a mean-field microkinetic model on rev-vdW-DF2 (worse than guessing on published processes) gives thermal ALD of W on W(110) using W(CO)6 and H2O (doses: 10 Pa for 2 s then 100 Pa for 10 s, with 5 s purges) (remark: this model missed its lab check; the model has no sink for the precursor's carbon, so any that stays limits growth; saturation is unsure, as dense layers rebuild the surface; no growth of W, with solid W17O47 favoured; that may be false, as this functional puts deposition too far uphill) a net W growth per cycle (100 °C) of 0.00 atoms/nm², a net W growth per cycle (200 °C) of 0.00 atoms/nm² and a net W growth per cycle (300 °C) of 0.051 atoms/nm².